1. MoP (P-6m2), (10-10) surface: DFT-PBE surface energy 2.12 J/m²
2. KNaRu2As2 (P4mm), (001) surface: r²SCAN+rVV10 surface energy 0.22 J/m²
3. Ba2Zn(001) (I4/mmm): r²SCAN+rVV10 surface energy 0.33 J/m²
4. Ac2Th5Si12 (P6/mmm), (0001) surface: r²SCAN+rVV10 surface energy 0.49 J/m²
5. Li2BaTh3Ge4 (R-3m), (0001) surface, another cut: DFT (r2SCAN) surface energy 0.77 J/m²
6. ThV2Si2 (I4/mmm), (001) surface: DFT (r2SCAN) surface energy 2.04 J/m²
7. L12 ScPt3(110): DFT-PBE surface energy 2.00 J/m²
8. KW2As2(001) (I4/mmm): DFT (r2SCAN) surface energy 0.33 J/m²
9. CaCuSi(10-12) (P6_3/mmc): DFT (r2SCAN) surface energy 0.97 J/m²
10. cesium nitrite(001) (Cmcm): r²SCAN+rVV10 surface energy 0.31 J/m²
11. YCu4Al (Cmmm), (010) surface: DFT (r2SCAN) surface energy 1.51 J/m²
12. WFeP (Pnma), (210) surface: DFT (r2SCAN) surface energy 2.01 J/m²